crystal & symmetry & system & functional & average Cl–Cd bond length (3 bonds of the defect Cl, 64-site supercell, single k-point) [angstrom] \\
\hline
zinc blende cadmium(II) telluride & F-43m & cadmium-site vacancy neighboring chlorine incorporated on the tellurium sublattice, trigonal C_3v center, charge q = -1 & RPBE at r2SCAN's lattice & 2.773 \\